{"formula": "NiIrSn2", "sg": "P-3m1", "xc": "DFT-r2SCAN", "average QTAIM atomic volume of Ni [Å3]": 13.8, "average QTAIM atomic volume of Ir [Å3]": 22.0, "average QTAIM atomic volume of Sn [Å3]": 18.7}
{"formula": "FeMoSi", "sg": "Pnma, orthorhombic", "xc": "DFT-r2SCAN", "average QTAIM atomic volume of Mo [Å3]": 14.7, "average QTAIM atomic volume of Fe [Å3]": 11.1, "average QTAIM atomic volume of Si [Å3]": 13.3}
{"formula": "ScBiO4", "sg": "P2/c, monoclinic", "xc": "DFT-r2SCAN", "average QTAIM atomic volume of Bi [Å3]": 12.6, "average QTAIM atomic volume of Sc [Å3]": 8.5, "average QTAIM atomic volume of O [Å3]": 13.7}
{"formula": "Nb2Se2IBr", "sg": "Imm2, orthorhombic", "xc": "r²SCAN+rVV10", "average QTAIM atomic volume of Nb [Å3]": 14.7, "average QTAIM atomic volume of Se [Å3]": 27.5, "average QTAIM atomic volume of I [Å3]": 35.7, "average QTAIM atomic volume of Br [Å3]": 29.8}
{"formula": "SnZn2Ni5", "sg": "I4/mmm, tetragonal", "xc": "DFT-r2SCAN", "average QTAIM atomic volume of Ni [Å3]": 11.9, "average QTAIM atomic volume of Zn [Å3]": 11.1, "average QTAIM atomic volume of Sn [Å3]": 15.0}
{"formula": "NbNi2Pt8", "sg": "C2/m", "xc": "DFT-r2SCAN", "average QTAIM atomic volume of Nb [Å3]": 11.2, "average QTAIM atomic volume of Ni [Å3]": 10.3, "average QTAIM atomic volume of Pt [Å3]": 16.3}
{"formula": "ScNiAc2O6", "sg": "C2/m, monoclinic", "xc": "r²SCAN+U", "average QTAIM atomic volume of Ni [Å3]": 7.4, "average QTAIM atomic volume of Sc [Å3]": 7.8, "average QTAIM atomic volume of Ac [Å3]": 20.2, "average QTAIM atomic volume of O [Å3]": 12.2}
{"formula": "Cs2MnSnBr6", "sg": "Fm-3m", "xc": "r²SCAN+U+rVV10", "average QTAIM atomic volume of Cs [Å3]": 40.3, "average QTAIM atomic volume of Mn [Å3]": 12.1, "average QTAIM atomic volume of Sn [Å3]": 21.9, "average QTAIM atomic volume of Br [Å3]": 38.6}
{"formula": "Ta6ThCl18", "sg": "R-3, rhombohedral", "xc": "r²SCAN+rVV10", "average QTAIM atomic volume of Th [Å3]": 20.2, "average QTAIM atomic volume of Ta [Å3]": 13.7, "average QTAIM atomic volume of Cl [Å3]": 27.8}
{"formula": "FeRaIO6", "sg": "P312, trigonal", "xc": "DFT-r2SCAN", "average QTAIM atomic volume of Ra [Å3]": 30.1, "average QTAIM atomic volume of Fe [Å3]": 7.9, "average QTAIM atomic volume of I [Å3]": 8.6, "average QTAIM atomic volume of O [Å3]": 15.7}
{"formula": "TcTaSi", "sg": "P-62m, hexagonal", "xc": "DFT-r2SCAN", "average QTAIM atomic volume of Ta [Å3]": 13.5, "average QTAIM atomic volume of Tc [Å3]": 16.5, "average QTAIM atomic volume of Si [Å3]": 13.9}
{"formula": "NaKSe", "sg": "Pnma, orthorhombic", "xc": "r²SCAN+rVV10", "average QTAIM atomic volume of K [Å3]": 22.6, "average QTAIM atomic volume of Na [Å3]": 10.3, "average QTAIM atomic volume of Se [Å3]": 49.3}
{"formula": "IrV6As", "sg": "Pm-3, cubic", "xc": "DFT-r2SCAN", "average QTAIM atomic volume of V [Å3]": 10.9, "average QTAIM atomic volume of Ir [Å3]": 22.5, "average QTAIM atomic volume of As [Å3]": 19.0}
{"formula": "Rb5H4Cl", "sg": "Immm, orthorhombic", "xc": "r²SCAN+rVV10", "average QTAIM atomic volume of Rb [Å3]": 31.8, "average QTAIM atomic volume of H [Å3]": 22.6, "average QTAIM atomic volume of Cl [Å3]": 37.4}
{"formula": "AlGaAu3Cu", "sg": "P21/m, monoclinic", "xc": "DFT-r2SCAN", "average QTAIM atomic volume of Cu [Å3]": 12.6, "average QTAIM atomic volume of Au [Å3]": 21.5, "average QTAIM atomic volume of Ga [Å3]": 13.4, "average QTAIM atomic volume of Al [Å3]": 6.2}
{"formula": "IrSrNaH6", "sg": "F-43m, cubic", "xc": "DFT-r2SCAN", "average QTAIM atomic volume of Na [Å3]": 9.4, "average QTAIM atomic volume of Sr [Å3]": 18.2, "average QTAIM atomic volume of Ir [Å3]": 20.0, "average QTAIM atomic volume of H [Å3]": 9.3}